[Ru(C₃H₅O₃)(H₂O)₄]2+ in water (octahedral, doublet, ligand bound by 1 alcohol OH and 1 carboxyl O, protonated at coordinated alcohol O; ligand, in any protonation state: L-lactate) was studied in B3LYP-D4/C-PCM with no outer waters, where its O–H bond length for the most positively charged H equals 0.974 Å, its zero-point energy equals 494.3 kJ mol⁻¹ and its ligancy of Ru equals 6.

[Co(SO₄)(H₂O)₅]⁺ in aqueous solution (octahedral, singlet, ligand bound by 1 sulfuryl O; ligand, in any protonation state: sulfate) was studied in B3LYP-D4/C-PCM with no outer waters, where its O–H bond length for the most positively charged H equals 0.975 Å, its zero-point energy equals 392.1 kJ mol⁻¹ and its ligancy of Co equals 6.

[Ru(CH₂N₄)(OH)(H₂O)₄]2+ in water (octahedral, doublet, ligand bound by 1 ring N, protonated at ring N; ligand, in any protonation state: tetrazolate) was studied in B3LYP-D4/C-PCM with no outer waters, where its O–H bond length for the most positively charged H equals 0.974 Å, its zero-point energy equals 436.6 kJ mol⁻¹ and its ligancy of Ru equals 6.

Within B3LYP-D4/C-PCM with no outer waters, [Ag(OH)₂]− in water (geometry: linear, multiplicity: 1) is found to have an O–H bond length for the most positively charged H of 0.969 Å, a zero-point energy of 60.5 kJ mol⁻¹, a harmonic frequency of the symmetric silver–ligand stretching mode of 388 cm⁻¹ and a ligancy of Ag of 2.

[Zn(CHN₄)(H₂O)₅]⁺ in aqueous solution (octahedral, singlet, ligand bound by 1 ring N; ligand, in any protonation state: tetrazolate) was studied in B3LYP-D4/C-PCM with no outer waters, where its O–H bond length for the most positively charged H equals 0.971 Å, its zero-point energy equals 416.6 kJ mol⁻¹ and its ligancy of Zn equals 6.

the neutral complex [Mg(SO₄)(H₂O)₅] in water (octahedral, singlet, ligand bound by 1 sulfuryl O; ligand, in any protonation state: sulfate) was studied in B3LYP-D4/C-PCM with no outer waters, where its O–H bond length for the most positively charged H equals 0.970 Å, its zero-point energy equals 368.0 kJ mol⁻¹ and its ligancy of Mg equals 6.

[Cu(C₂H₄NO₂)(H₂O)₄]⁺ in aqueous solution (octahedral, doublet, ligand bound by 1 amine N and 1 carboxyl O; ligand, in any protonation state: glycinate) was studied in B3LYP-D4/C-PCM with no outer waters, where its O–H bond length for the most positively charged H equals 0.972 Å, its zero-point energy equals 437.8 kJ mol⁻¹ and its ligancy of Cu equals 6.

Within B3LYP-D4/C-PCM with no outer waters, [CrCl(H₂O)₅]2+ in water (spin-3/2 octahedral complex) is found to have an O–H bond length for the most positively charged H of 0.974 Å, a zero-point energy of 337.2 kJ mol⁻¹ and a ligancy of Cr of 6.